DFT results

Within MACE-MPA-0 (machine-learned potential), MnFe2Co (Pmmm) (uniaxially strained by -2.25% along [100]) is found to have an elastic strain energy of 2.191 meV/atom and an applied uniaxial stress (σ > 0 for tension) of -2.760 GPa. TiBiFe2O6 (R3) (+4.5% biaxial strain in the (0001) plane) was studied in SevenNet-l3i5 (machine-learned potential), where its elastic strain energy equals 39.22 meV/atom and its mean in-plane stress σ∥ (positive = tensile) equals 6.680 GPa. ordered In0.5Al0.5Sb (R3m) (biaxial ε∥ = +1.5%, (0001) plane) was studied in PW91, where its elastic strain energy equals 3.621 meV/atom and its mean in-plane stress σ∥ (positive = tensile) equals 1.349 GPa. TiMoC (P3m1) (uniaxially strained by +1% along [0001]) was studied in MACE-MPA-0 (machine-learned potential), where its elastic strain energy equals 1.423 meV/atom and its applied uniaxial stress (σ > 0 for tension) equals 3.714 GPa. Ni2Ge (P63/mmc) (under uniaxial strain of +3% in the [0001] direction, other dimensions fixed) was studied in PET-OMAD-S (machine-learned potential), where its elastic strain energy equals 8.256 meV/atom and its applied uniaxial stress (σ > 0 for tension) equals 7.417 GPa. Within PET-MAD-S 1.6 (machine-learned potential), W3MoO12 (P4/mmm) (+3.38% shear strain between [100] and [001]) is found to have an elastic strain energy of 3.101 meV/atom and a tangential stress of 2.173 GPa. BiCu3S3 (R-3) (+1.6% biaxial strain in the (0001) plane, other dimensions held) was studied in GGA-PBEsol, where its elastic strain energy equals 4.457 meV/atom and its mean in-plane stress σ∥ (positive = tensile) equals 2.529 GPa. ordered Zr0.25Ti0.75Si2 (Amm2) (uniaxially strained by +1.5% along [100]) was studied in r²SCAN, where its elastic strain energy equals 2.838 meV/atom and its applied uniaxial stress (σ > 0 for tension) equals 3.984 GPa. rock-salt TiN (Fm-3m) (+1.5% uniaxial strain along [110], other dimensions held) was studied in MEAM (force field), where its elastic strain energy equals 3.311 meV/atom and its applied uniaxial stress (σ > 0 for tension) equals 7.267 GPa. Within MACE-MPA-0 (machine-learned potential), TiPt3Si3Ge (Pm) (+1% uniaxial strain along [010]) is found to have an elastic strain energy of 0.332 meV/atom and an applied uniaxial stress (σ > 0 for tension) of 0.694 GPa. Hf2TiNbN4 (Pmmm) (biaxial ε∥ = -2%, (100) plane) was studied in PET-OMat-S (machine-learned potential), where its elastic strain energy equals 13.38 meV/atom and its mean in-plane stress σ∥ (positive = tensile) equals -9.977 GPa. Within PET-MAD-S 1.6 (machine-learned potential), Th3Al2 (P4/mbm) (biaxial ε∥ = -1.5%, (001) plane) is found to have an elastic strain energy of 0.746 meV/atom and a mean in-plane stress σ∥ (positive = tensile) of -0.346 GPa. Within GFN1-xTB (tight binding), Ge3Si (C2/m) (-2% biaxial strain in the (001) plane) is found to have an elastic strain energy of 7.723 meV/atom and a mean in-plane stress σ∥ (positive = tensile) of -2.674 GPa. ordered Ge0.5Si0.5C (R3m) (biaxial ε∥ = -1%, (11-20) plane) was studied in optB88-vdW, where its elastic strain energy equals 3.530 meV/atom and its mean in-plane stress σ∥ (positive = tensile) equals -5.029 GPa. Cs2Pb2Cl5Br (Cmmm) (+1.5% shear strain between [010] and [100]) was studied in PET-OMat-S (machine-learned potential), where its elastic strain energy equals 0.089 meV/atom and its tangential stress equals 0.041 GPa. Within GGA-PBEsol, PbCl2 (Fm-3m) (uniaxially strained by -3% along [110]) is found to have an elastic strain energy of 2.139 meV/atom and an applied uniaxial stress (σ > 0 for tension) of -0.802 GPa.